Computed values

| Formula | Symmetry | Method | Remark | Mixing enthalpy with respect to Pmm2 Ga5Sb3Te3 and Pmm2 In5Sb3Te3 [meV atom⁻¹] |
|---|---|---|---|---|
| orthorhombic GaIn4Sb3Te3 | Pmm2, orthorhombic | optB88-vdW | doubtful: it includes the strain energy of another functional's geometry | -4.562 |